monoclinic In3Ga3P3SbAs2 [#8]
functional: optB88-vdW
remark: doubtful: it includes the strain energy of another functional's geometry
energy of mixing from InGaPAs and InGaPSb in the P1 structure: 18.39 meV/atom